Formula  Symmetry  Functional  Directional harmonic mean hole mass ⟨1/mh*⟩⁻¹ [m0]
Mg2Hg2Zn3S7  Cm  PBEsol  0.403